DFT results

1. a-InGaZnO4 (cooling rate 3 K/ps), O atom (neighbours Ga at 1.82 Å (which has 4 O), Ga at 1.84 Å (4 O), In at 2.23 Å (6 O); 2.35 Å from the defect) at interstitial H (charge -1; as H on metal; nearest metals Ga at 1.6 Å, Zn at 2.0 Å, Ga at 2.7 Å, Ga at 2.8 Å and Zn at 3.0 Å): LAK on r2SCAN geometries (remark: such values missed their lab check; a learned potential made the glass; usually not the lowest form at this charge) quadrupole coupling C_Q of ¹⁷O 4.12 MHz, field-gradient asymmetry η 0.62